crystal  space group  system  method  minimum static SCPH frequency in the supercell at 600 K with a machine-learning interatomic potential [cm-1]  static ω of the softest cell-doubling phonon (T = 600 K, SCPH, ML potential) [cm-1]  static frequency of the lowest Γ-point optical phonon at 600 K from SCPH with a machine-learned potential [cm-1]  SCPH anharmonicity parameter σ at T = 600 K with quantum nuclear motion, using a machine-learning interatomic potential  volume at 600 K from SCPH with a machine-learned potential [Å³/atom]  vibrational free energy at 600 K from SCPH with a machine-learned potential [meV/atom]
Na3AsTe4  I-43m  temperature: 600  PET-MAD, anharmonic (SCPH), on a structure that the potential relaxed and DFT didn't  15  15  31  0.45  32.27  -245.5